Computed values

When KLi2AsBr6 (space group R-3) is calculated with HSEsol, the theoretical smallest direct gap is 4.038 eV.